{"formula": "TaW2B4", "sg": "Immm", "xc": "SevenNet-l3i5 (machine-learned potential)", "mean atomic volume [Å³ per atom]": 9.9}
{"formula": "Pt1 V15", "sg": "Pm3̄m, No. 221", "case": "neutral Pt antisite on the vanadium site (site 1 of 4), 32-atom cell, V-rich growth conditions", "xc": "r²SCAN", "formation enthalpy [eV]": 0.73}
{"formula": "Cu1 O6 Sr1 Te1", "sg": "P312, No. 149", "case": "neutral O vacancy, supercell of 27 atoms", "xc": "r2SCAN+D3(BJ)-ATM", "mean density of states in a window of roughly ±0.4 eV centred on E_F [states/eV per atom]": 0.156, "degree of spin polarisation around E_F [%]": 50.63, "total magnetic moment per cell [Bohr magnetons]": 3, "maximum spin magnetic moment on a single atom [Bohr magnetons]": 1.012}
{"formula": "La1 O6 Sb1 Sn1(112̄0) surface", "sg": "P312, No. 149", "case": "d_slab = 10.7 Å", "xc": "HSE06", "conduction band minimum below the vacuum level [eV]": 3.90}
{"formula": "Cd1 Hg1 S2", "sg": "Pna2₁, No. 33", "case": "Se incorporated on the S sublattice (site 2 of 2), substituted fraction x = 1/16", "xc": "MACE-MPA-0 (machine-learned potential)", "energy of substitution [eV]": -0.05}
{"formula": "Cd4 S3 Te3 Zn2", "sg": "P3m1, No. 156", "case": "neutral O interstitial defect, 36-atom supercell, referenced to the pure elements", "xc": "SCAN", "remark": "doubtful: it includes the strain energy of another functional's geometry", "formation enthalpy [eV]": -0.26}
{"formula": "barium tungstate", "sg": "C2/c, No. 15", "case": "Zn incorporated on the W sublattice, substituted fraction x = 1/4", "xc": "HSE06", "cell length a [Å]": 5.687, "unit-cell edge length c [Å]": 12.93, "doped-site bond distance d_avg, averaged over the 4 nearest neighbours [Å]": 1.942, "change in average atomic volume [%]": 2.653}
{"formula": "palladium silicide", "sg": "P31m, No. 157", "case": "Ga incorporated on the Si sublattice (site 2 of 2), substituted fraction x = 1/9", "xc": "PBEsol", "energy of substitution [eV]": 0.21}
{"formula": "Ag1 Ba2 Cu1(010) surface", "sg": "P2₁/m, No. 11", "case": "d_slab = 6.9 Å", "xc": "HSE06", "mean density of states in a window of roughly ±0.2 eV centred on E_F [states/eV per atom]": 0.642}
{"formula": "In2 Ir1 O6(100) surface", "sg": "Pnnm, No. 58", "case": "d_slab = 10.0 Å", "xc": "r2SCAN+D3(BJ)-ATM", "surface energy per unit area [J/m2]": 0.93}
{"formula": "β-H₃Fe₂O₃Cl", "xc": "HSE06", "remark": "doubtful", "calculated maximum bandgap in the neighbourhood of the Fermi energy [eV]": 3.053}
{"formula": "Cu1 Mg1 Y1", "sg": "C2/m, No. 12", "case": "Sn incorporated on the Mg sublattice, substituted fraction x = 1/12", "xc": "AM05", "remark": "doubtful: it includes the strain energy of another functional's geometry", "energy of substitution [eV]": -1.12}